First-principles data

ordered Ga0.5Al0.5N (Pm, #6) was studied in PW91 (remark: doubtful: it includes the strain energy of another functional's geometry), where its energy relative to the P2/m structure equals -2.95 meV/atom.
Within WC, Co3Ni (P-6m2, #187) (remark: doubtful: it includes the strain energy of another functional's geometry) is found to have an energy relative to the P2/m structure of 5.91 meV/atom.
orthorhombic LaScO3 was studied in DFT-r2SCAN (remark: doubtful: it includes the strain energy of another functional's geometry), where its energy relative to the P2/m structure equals -220.2 meV/atom.
Within PW91, MnFe3 (P4/mmm, #123) (remark: doubtful: it includes the strain energy of another functional's geometry) is found to have an energy relative to the P2/m structure of -9.63 meV/atom.
Within DFT-r2SCAN, CaTi2S4 (Imma, #74) (remark: doubtful: it includes the strain energy of another functional's geometry) is found to have an energy relative to the P2/m structure of 148.1 meV/atom.
Within PET-OMat-S (machine-learned potential), Ni3Fe (Pmmn) is found to have an energy relative to the P2/m structure of -28.62 meV/atom.
L10 CoNi was studied in DFT-r2SCAN (remark: doubtful: it includes the strain energy of another functional's geometry), where its energy relative to the P2/m structure equals -17.65 meV/atom.
Within TPSS, NbMo (Cmmm, #65) (remark: doubtful: it includes the strain energy of another functional's geometry) is found to have an energy relative to the P2/m structure of -12.93 meV/atom.
BiSb (F-43m, #216) was studied in PET-OMat-S (machine-learned potential), where its energy relative to the P2/m structure equals 253.2 meV/atom.
CoCu (R-3m, #166) was studied in DFT-r2SCAN (remark: doubtful: it includes the strain energy of another functional's geometry), where its energy relative to the P2/m structure equals -16.63 meV/atom.
In3GaN4 (P3m1) was studied in DFT-PBEsol, where its energy relative to the P2/m structure equals -235.0 meV/atom.